{"formula": "monoclinic ZrO₂(-111) hydroxylated to 4.5 bridged OH groups/nm²", "case": "I atom (bonded to Si, and to Zr of the surface; accepting 2 H bonds from O) of intact adsorbed SiH2I2, coverage 0.75 per nm²", "xc": "r²SCAN+rVV10", "remark": "at best metastable, as a reacted form is lower; a bond of the surface opens", "length of the I–Si bond [angstrom]": 2.80, "r(I_ads–Zr_surf) [angstrom]": 3.25, "shortest H-bond length H···A (accepted from O) [angstrom]": 2.59, "Δz above the uppermost heavy atom of the adsorbate-free surface [angstrom]": 1.5}